Computed values

Within rMS-RPBEl, the neutral Se vacancy (V$_{\mathrm{Se}}$) in Al$_2$S$_2$Se (I4$_1$md) (40-atom supercell, referenced to the pure elements) (remark: doubtful: it includes the strain energy of another functional's geometry) is found to have a formation energy of 2.79 eV.